ZnAu2F8 (zinc gold fluoride) (P4/mcc) | r²SCAN | Zn 3d orbital occupancy per atom: 10 | centroid of the occupied Zn 3d PDOS (E_VBM = 0): -3.81 eV | Au 5d orbital occupancy per atom: 8.6 | centroid of the occupied Au 5d PDOS (E_VBM = 0): -2.76 eV | F 2p orbital occupancy per atom: 5.6 | centroid of the occupied F 2p PDOS (E_VBM = 0): -3.10 eV
La3CBi (Pnma) | r2SCAN+rVV10 | La 5d orbital occupancy per atom: 2.1 | La 4f orbital occupancy per atom: 0.2 | mean energy of the filled lanthanum 4f states measured from the Fermi level: -1.56 eV | C 2p orbital occupancy per atom: 3.1 | mean energy of the filled carbon 2p states measured from the Fermi level: -1.75 eV | Bi 6s orbital occupancy per atom: 1.6
La2Ru5Si4 (Fmmm) | r²SCAN | La 5d orbital occupancy per atom: 2.0 | mean energy of the filled lanthanum 5d states measured from the Fermi level: -2.50 eV | La 4f orbital occupancy per atom: 0.2 | mean energy of the filled lanthanum 4f states measured from the Fermi level: -1.69 eV | Ru 4d orbital occupancy per atom: 7.5 | mean energy of the filled ruthenium 4d states measured from the Fermi level: -2.53 eV
double perovskite NbScBa2O6 | r²SCAN | O 2p orbital occupancy per atom: 5.1 | centroid of the occupied O 2p PDOS (E_VBM = 0): -1.80 eV
Ge2As2O7 (P-1) | r²SCAN | As 4p orbital occupancy per atom: 1.6 | centroid of the occupied As 4p PDOS (E_VBM = 0): -3.61 eV | O 2p orbital occupancy per atom: 5.0 | centroid of the occupied O 2p PDOS (E_VBM = 0): -2.96 eV
intermetallic HfZr3Fe4 (P4/mmm) | r²SCAN | Hf 5d orbital occupancy per atom: 3.1 | mean energy of the filled hafnium 5d states measured from the Fermi level: -2.19 eV | Zr 4d orbital occupancy per atom: 3.2 | mean energy of the filled zirconium 4d states measured from the Fermi level: -2.12 eV | Fe 3d orbital occupancy per atom: 6.9 | mean energy of the filled iron 3d states measured from the Fermi level: -1.53 eV
Pt7CaSb2P2 (I4/mmm) | r²SCAN | Pt 5d orbital occupancy per atom: 9.0 | mean energy of the filled platinum 5d states measured from the Fermi level: -3.54 eV | Sb 5s orbital occupancy per atom: 1.8 | mean energy of the filled antimony 5s states measured from the Fermi level: -9.34 eV | Sb 5p orbital occupancy per atom: 3.1 | mean energy of the filled antimony 5p states measured from the Fermi level: -3.55 eV
Sr2VO4 (Pna21) | r2SCAN+U | V 3d orbital occupancy per atom: 3.1 | centroid of the occupied V 3d PDOS (E_VBM = 0): -4.22 eV | O 2p orbital occupancy per atom: 5.1 | centroid of the occupied O 2p PDOS (E_VBM = 0): -4.18 eV
NaCaRhH6 (sodium calcium rhodium hydride) (F-43m) | r²SCAN | Rh 4d orbital occupancy per atom: 8.4 | centroid of the occupied Rh 4d PDOS (E_VBM = 0): -0.96 eV | H 1s orbital occupancy per atom: 1.3 | centroid of the occupied H 1s PDOS (E_VBM = 0): -1.73 eV
intermetallic Y4ScAl2 (R-3m) | r²SCAN | Y 4d orbital occupancy per atom: 2.1 | mean energy of the filled yttrium 4d states measured from the Fermi level: -1.28 eV | Sc 3d orbital occupancy per atom: 1.7 | mean energy of the filled scandium 3d states measured from the Fermi level: -1.02 eV | Al 3p orbital occupancy per atom: 2.6 | mean energy of the filled aluminum 3p states measured from the Fermi level: -1.70 eV
Hg2PdF8 (mercury palladium fluoride) (C2/m) | r²SCAN | Hg 5d orbital occupancy per atom: 9.9 | centroid of the occupied Hg 5d PDOS (E_VBM = 0): -3.64 eV | Pd 4d orbital occupancy per atom: 7.5 | centroid of the occupied Pd 4d PDOS (E_VBM = 0): -3.36 eV | F 2p orbital occupancy per atom: 5.6 | centroid of the occupied F 2p PDOS (E_VBM = 0): -2.66 eV
KMnCl3 (potassium manganese chloride) (Pnma) | r2SCAN+U | K 3p orbital occupancy per atom: 6.0 | centroid of the occupied K 3p PDOS (E_VBM = 0): -11.58 eV | Mn 3d orbital occupancy per atom: 5.2 | centroid of the occupied Mn 3d PDOS (E_VBM = 0): -2.43 eV | Cl 3p orbital occupancy per atom: 5.7 | centroid of the occupied Cl 3p PDOS (E_VBM = 0): -1.70 eV